{"formula": "rhombohedral CaGa2Ru", "sg": "R-3m", "case": "(11-20) slab, 6.3 Å thick film", "xc": "HSE06", "average DOS within approximately ±0.2 eV of the Fermi level [states/eV per atom]": 0.617}
{"formula": "hexagonal CuIn", "sg": "P63/mmc", "case": "neutral B interstitial defect, Cu-rich environment, 24 atoms per supercell", "xc": "r²SCAN", "remark": "doubtful", "E_form [eV]": 1.8}